Computed values

We ran r2SCAN on LaIrCoO6 in P312 and found that its density of states within about 0.2 eV of the Fermi level is 0.147 states/eV per atom, its spin polarisation near the Fermi level is -0.51 % and its largest spin moment on one atom is 0.991 μB.
When VGe2W3 in P4/mmm is calculated with PBEsol, the density of states within about 0.2 eV of the Fermi level is 0.626 states/eV per atom, the shear modulus (Hill average) is 78.81 GPa, the Young's modulus (Hill average) is 212.7 GPa, the elastic constant C11 is 328.4 GPa, the elastic constant C12 is 168.2 GPa and the elastic constant C13 is 183.5 GPa.
When NbCu in P4/mmm, tetragonal is calculated with HSE06, the density of states within about 0.2 eV of the Fermi level is 0.738 states/eV per atom and the mean Fermi velocity is 5.397 10⁵ m/s.
We ran AM05 on ZrNbAs2 in P6_3mc, hexagonal and found that its density of states within about 0.2 eV of the Fermi level is 0.539 states/eV per atom.
When Ta4Zr2C3 in P31m, trigonal is calculated with PBEsol, the density of states within about 0.2 eV of the Fermi level is 0.761 states/eV per atom.
When TiTaWRu3 in P3m1, trigonal is calculated with optB86b-vdW, the density of states within about 0.2 eV of the Fermi level is 1.242 states/eV per atom.
We ran HSE06 on V6Sn2O in P-3m1, trigonal (in the Ti6Sn2O lattice) and found that its density of states within about 0.2 eV of the Fermi level is 0.462 states/eV per atom.
When MgSc2C in R-3m is calculated with HSE06, the density of states within about 0.2 eV of the Fermi level is 0.514 states/eV per atom, the mean Fermi velocity is 2.970 10⁵ m/s, the shear modulus (Hill average) is 43.98 GPa, the Young's modulus (Hill average) is 108.8 GPa, the elastic constant C11 is 172.0 GPa and the elastic constant C12 is 46.84 GPa.
When WTlOBr4 in C2/m is calculated with optB88-vdW, the density of states within about 0.2 eV of the Fermi level is 0.882 states/eV per atom.
When CsRbAuF6 in Cm (+1% biaxial strain in the (010) plane) is calculated with r2SCAN (remark: doubtful: the average over energy may be far from the value at the Fermi level itself, and can even change the other way), the density of states within about 0.2 eV of the Fermi level is 0.599 states/eV per atom.
When CsCl-type PdLi in Pm-3m, cubic is calculated with r2SCAN, the density of states within about 0.2 eV of the Fermi level is 0.299 states/eV per atom, the mean Fermi velocity is 8.300 10⁵ m/s, the Drude plasma energy (mean over directions) is 7.166 eV and the resistivity times mean free path, ρλ (mean over directions) is 10.50 10⁻¹⁶ Ω m².
We ran WC on TiRhNiCu in Pmmm, orthorhombic (in the HfRhNiCu lattice) and found that its density of states within about 0.2 eV of the Fermi level is 0.401 states/eV per atom, its mean Fermi velocity is 2.315 10⁵ m/s and its largest spin moment on one atom is 0.000 μB.
When dititanium nitride in R-3m, rhombohedral (P = 8 GPa) is calculated with r2SCAN+SOC, the density of states within about 0.2 eV of the Fermi level is 0.786 states/eV per atom and the mean Fermi velocity is 3.115 10⁵ m/s.
We ran rev-vdW-DF2 on ordered RuGe0.4Si0.6 in P4/mmm, tetragonal and found that its density of states within about 0.2 eV of the Fermi level is 0.153 states/eV per atom.
When WIr2Cu in I4/mmm is calculated with vdW-DF3-opt1, the density of states within about 0.2 eV of the Fermi level is 0.430 states/eV per atom and the mean Fermi velocity is 5.958 10⁵ m/s.
We ran HISS on BaGa3Al in I4mm and found that its density of states within about 0.2 eV of the Fermi level is 0.215 states/eV per atom.